The (10-10) facet of Y<sub>3</sub>RhIn<sub>2</sub>Al<sub>3</sub> (space group P-62m) (6.2 Å slab) was studied in HSE06 hybrid DFT (remark: doubtful: it includes the strain energy of another functional's geometry), where its surface energy per unit area equals 1.3 J/m².
The (010) surface of V3Al (space group Cmmm) (8.5 Å film) was studied in DFT-LDA (remark: doubtful: it includes the strain energy of another functional's geometry), where its surface energy per unit area equals 2.1 J/m².
The (110) surface of La3Ag2Zn (space group P4/mmm) (5.3 Å film) was studied in r²SCAN+SOC (remark: doubtful: it includes the strain energy of another functional's geometry), where its surface energy per unit area equals 0.9 J/m².
The (100) facet of InSn<sub>3</sub> (space group I4/mmm) (7.0 Å slab) was studied in HSE06 hybrid DFT (remark: doubtful: it includes the strain energy of another functional's geometry), where its surface energy per unit area equals 0.4 J/m².
Within HSE06 hybrid DFT, the (110) surface of HgZn2S3 (space group P21) (3.8 Å film) is found to have a surface energy per unit area of 0.2 J/m².
The (10-10) facet of Hf<sub>3</sub>Pd<sub>2</sub>In<sub>3</sub> (space group P-62m) (12.9 Å slab) was studied in DFT (PBEsol), where its surface energy per unit area equals 1.8 J/m².
The (11-20) facet of Ba<sub>2</sub>PdGe (space group R3m) (9.0 Å slab) was studied in HSE06 hybrid DFT (remark: doubtful: it includes the strain energy of another functional's geometry), where its surface energy per unit area equals 0.5 J/m².
The (110) surface of V5Se4 (space group I4/m) (6.5 Å film) was studied in DFT (PBEsol), where its surface energy per unit area equals 0.8 J/m².
The (100) surface of Hg2ZnSTe2 (space group I-4m2) (8.7 Å film) was studied in mBEEF (remark: doubtful: it includes the strain energy of another functional's geometry), where its surface energy per unit area equals 0.2 J/m².
Within DFT (PBEsol), the (010) surface of BaTeI (space group Immm) (16.2 Å film) is found to have a surface energy per unit area of 0.1 J/m².
The (001) facet of Pd<sub>2</sub>Al (space group I4/mmm) (14.8 Å slab) was studied in r2SCAN meta-GGA, where its surface energy per unit area equals 1.4 J/m².
Within HSE06 hybrid DFT, the (001) surface of Ir2Rh (space group I41/amd) (5.7 Å film) (remark: doubtful: it includes the strain energy of another functional's geometry) is found to have a surface energy per unit area of 3.1 J/m².